Simulation summary

| Compound | Space group | Functional | Sommerfeld constant γ [mJ/(mol K²)] |
|---|---|---|---|
| GaAuLa | I41md, tetragonal | PBEsol with the coupling to phonons | 20.20 |
| BiRbO3 | Pm-3m, cubic | PBEsol with the coupling to phonons | 15.73 |